KRbZrF6 (P-3m1) | TPSS | theoretical band gap: 7.16 eV
indium phosphide | PBEsol | theoretical band gap: 0.38 eV; vs experimental value: band gap 1.34 eV (298 K)